Simulation summary

## bare Mo(110) versus amorphous SiO2 with 4.1 OH per nm², initial uptake of GaCl3 after the inhibitor aniline (100 Pa; a layer with a one-molecule gap in each cell wherever it stays), precursor at 10 Pa
transition-state theory on optB88-vdW//r2SCAN+rVV10 (no better than guessing on published processes) results
remark: r2SCAN+rVV10 missed its lab check on sticking probabilities; first steps on ideal surfaces, not a film's selectivity; one patch of a glass that a learned potential made; the slab has a lower form; this approach missed its lab check on selectivity; uptake on Mo(110) may be too high
orders of magnitude by which uptake on Mo(110) is faster than on SiO2 at 150 °C: 0.2
orders of magnitude by which uptake on Mo(110) is faster than on SiO2 at 250 °C: 0.6
orders of magnitude by which uptake on Mo(110) is faster than on SiO2 at 350 °C: 1.2